Simulation summary

HSE06 gives Sn5GeSi10 [P2] a calculated bandgap of 0.48 eV.

HSE06@PBE predicts that LaYGa2O6 [P4/mmm, No. 123] (at 3 GPa) has a calculated bandgap of 4.77 eV.